Crystal, Space group, Case, Theory, Remark, IP [eV]
Ga4TeS3, Cm, "isolated sheet, 2L", LDA, doubtful, 4.90
KIrF6, R-3m, "(11-20) surface, 11.4 Å film", r2SCAN, -, 7.37
CdSn4Te5, I4, "(110) slab, 20.9 Å thin film", PBEsol, -, 4.29
W2SnS4Se2, -, isolated sheet, PBEsol, doubtful, 5.43
RbK2SnSb3, Cm, "(010) slab, 8.6 Å thin film", TASK, -, 3.22
CsZnInP2, C2/m, "(010) slab, 6.2 Å thin film", HSE06, -, 3.95
Mg3MoN4, C2/m, "(100) slab, 9.0 Å thin film", HSE06, -, 5.46
Sc2TiO5, Cmcm, "(001) surface, 5.0 Å film", r2SCAN+D3(BJ), -, 5.15
MgSn3O4, -, sheet, r2SCAN, -, 5.27
Sr2Zn3O5, -, "thin film exposing the (010) face, film thickness ~8 Å, plane indexed on the ordered lattice, Hg replacing the outermost Zn atoms", sX-LDA, -, 5.40
Cs2KI3, P-3m1, "(11-20) slab, 5.2 Å thin film", EV93, -, 5.14
LiAuS2, C2/m, "(110) slab, 12.6 Å thin film", SCAN, -, 5.53
Tl2HgGeTe4, I-42m, "(100) slab, 4.2 Å thin film", PBEsol, -, 4.94
B4CO4, I-4, "(110) surface, 12.1 Å film", LDA, -, 7.20
PbSnPo2, R-3m, "(11-20) slab, 9.2 Å thin film", optB88-vdW, -, 4.43
SrTcO3, C2/m, "(100) slab, 12.2 Å thin film", BLYP, -, 3.26
YAgS2, -, "(001) film, about 12 Å thick (on the ordered crystal's own axes), with Se for the outermost S", HISS, -, 6.53
half-Heusler NaCdAs, -, "(110) slab, 4.6 Å thin film", r2SCAN+rVV10, -, 3.53
Be3N2, P63/mmc, "(10-10) surface, 9.8 Å film", N12-SX, -, 5.54
CsCNSe, Pnma, "(010) slab, 9.5 Å thin film", WC, -, 4.99
KLiCrO4, I-4, "(100) surface, 11.0 Å film", HSE12s, -, 6.96
GeBiSbTe4, -, isolated sheet, PBEsol, -, 4.97
Ag2GeTe3, Cmc21, "(110) surface, 19.8 Å film", PBEsol+D3(BJ), -, 4.86
CdZn2SeTe2, I-4m2, "(100) surface, 8.6 Å film", r2SCAN+D4, -, 5.42
BaLaS2F, P4/nmm, "(100) slab, 4.2 Å thin film", PBEsol+D3(BJ), -, 4.90
In2PbF4, -, "neutral vacant Pb site in a sheet, calculated in a cell of 28 atoms", r2SCAN+rVV10, doubtful, 5.32
WMoS4, Cmm2, "isolated sheet, 2L", rVV10, -, 5.56
RaGaAs, P3m1, "(11-20) slab, 6.5 Å thin film", HISS, -, 3.10
CsSnF2Br, Cm, "(010) slab, 7.1 Å thin film", HSE06, -, 6.21
RhGaSe3, -, "neutral vacant Se site (next to 1 Ga and 3 Rh) in a sheet, calculated in a cell of 20 atoms", TASK, doubtful, 5.22
In2PAs, Cm, "(010) surface, 6.3 Å film", HSE12, -, 5.58
KGeNO, Pca21, "(100) slab, 11.5 Å thin film", LDA, -, 4.85